Formula & Case & Method & Remark & Core-level In 3d binding-energy shift (relative to its element's mean in the defect-free film) [eV] \\
\hline
amorphous InGaZnO4 & In atom (with a share of the trapped electrons; neighbours O at 2.16, 2.24, 2.25 and 2.54 Å; nearest metal In at 2.90 Å; 1.76 Å from the defect) at an O vacancy holding one H (charge -1; as H on metal; the missing O was bonded to 2 In and 1 Zn; nearest metals In at 1.8 Å, In at 1.9 Å, Zn at 2.2 Å, Ga at 2.8 Å and Ga at 3.0 Å) & LAK ΔSCF on r²SCAN geometries & not checked against measurements; a learned potential made the glass; the structure isn't a minimum in HSE06; it may ionize in a larger cell; metals trap two of the electrons, and in HSE06 such forms are almost never as stable as charge +1; without the cell's charged background, about 0.2 eV higher per unit of positive charge & -0.30 \\
amorphous mixed oxide of indium, gallium and zinc in the atomic proportions 4:1:1 & In atom (with a share of the trapped electrons; neighbours O at 2.10, 2.13, 2.18 and 2.47 Å; H at 2.29 Å; nearest metal In at 3.18 Å; 1.85 Å from the defect) at an O vacancy holding one H (charge -1; as H on metal; the missing O was bonded to 4 In; nearest metals In at 1.9 Å, In at 1.9 Å, In at 2.2 Å, In at 2.7 Å and In at 3.9 Å) & r²SCAN ΔSCF & not checked against measurements; a learned potential made the glass; it may ionize in a larger cell; metals trap two of the electrons, and in HSE06 such forms are almost never as stable as charge +1; without the cell's charged background, about 0.2 eV higher per unit of positive charge & -0.21 \\